First-principles data

Q: What does HSE06 give for orthorhombic AgBa2CuGe6 (Amm2)?
A: The N(E) within ~0.2 eV of E_F is 0.189 states/eV per atom.

Task: estimate the HSE06 result for cubic AgNbNi4 (F-43m).
Answer: N(E) within ~0.2 eV of E_F 0.436 states/eV per atom, arithmetic mean of the Voigt and Reuss shear moduli 83.17 GPa, polycrystalline Young's modulus (Hill) 220.3 GPa, single-crystal elastic constant C11 306.0 GPa, single-crystal elastic constant C12 161.0 GPa and single-crystal elastic constant C44 91.14 GPa

Q: What does PBEsol give for Hf2Zr2CN (Cmmm)?
A: The N(E) within ~0.2 eV of E_F is 0.559 states/eV per atom, the arithmetic mean of the Voigt and Reuss shear moduli is 103.6 GPa, the polycrystalline Young's modulus (Hill) is 262.2 GPa, the isotropically averaged Drude plasma energy is 3.987 eV, the direction-averaged ρλ is 13.34 10⁻¹⁶ Ω m² and the isotropic Poisson ratio (VRH) is 0.266.

Q: What does optB88-vdW give for Sc2SeI4 (I4/mmm) (on the lattice of Tl2SeI4)?
A: The N(E) within ~0.2 eV of E_F is 3.073 states/eV per atom.

Task: estimate the MS-B86bl result for hexagonal Al6YZr2 (P6/mmm).
Answer: N(E) within ~0.2 eV of E_F 0.343 states/eV per atom

Q: What does HISS give for orthorhombic CuV5 (Cmmm)?
A: The N(E) within ~0.2 eV of E_F is 0.723 states/eV per atom.

Q: What does PBEsol give for Pd2Ga2Ge (P-3m1)?
A: The N(E) within ~0.2 eV of E_F is 0.286 states/eV per atom, the arithmetic mean of the Voigt and Reuss shear moduli is 37.61 GPa, the polycrystalline Young's modulus (Hill) is 102.6 GPa, the single-crystal elastic constant C11 is 169.9 GPa, the single-crystal elastic constant C12 is 98.82 GPa and the single-crystal elastic constant C13 is 97.50 GPa.

Q: What does WC give for tetragonal RbSe2V (I-4m2)?
A: The N(E) within ~0.2 eV of E_F is 0.430 states/eV per atom, the mean Fermi velocity ⟨v_F⟩ is 2.708 10⁵ m/s, the spin polarization near E_F is 99.97 % and the maximum local spin moment is 2.186 μ_B.